Simulation summary

Crystal & System & Functional & Remark & Result \\
\hline
TaBr5* + H* → TaBr4* + HBr* step on Al-terminated Al3Ta(110) bearing a H precoverage of 17.2 atoms per nm² & cell cross-section 1.4 nm^2 & harmonic transition-state theory on r2SCAN+rVV10//rev-vdW-DF2 & the same calculation in rev-vdW-DF2 missed its lab check on clean surfaces' barriers; the surface itself rearranges; the layer rearranges into a higher form than its reference, and a lower one may exist; it may split as it lands; the barrier may be too high, as the path starts above the reactants' lowest state; close to its periodic image, so may depend on the cell's size; the search may have missed a lower arrangement of the layer; may include a further rebuilding of the surface; the path's real top is probably higher; only an estimate, as no saddle converged; may be too fast, as any rise to the separated fragments isn't counted & log10 of the forward rate constant in s⁻¹ (200 °C, per site at unit coverages) -24.1; log10 of the forward rate constant in s⁻¹ (300 °C, per site at unit coverages) -17.5; log10 of the forward rate constant in s⁻¹ (400 °C, per site at unit coverages) -12.9 \\
a-Al2O3 (7.2 F/nm²) & C atom (bonded to O and 2 C; one of 2 alike) of intact adsorbed hexafluoroacetylacetone (enol), at a coverage of 0.90/nm² & PBEsol ΔSCF on r2SCAN+rVV10 geometries & not checked against measurements; one small patch, and a learned potential made the glass; the surface is metastable, as it has a lower form; less sure, as electrons probably drifted into a level that the hole pulls down & core-level C 1s binding-energy shift (relative to C bonded to O and 2 C in gaseous Hhfac, a mean over 2 such atoms) -0.06 eV \\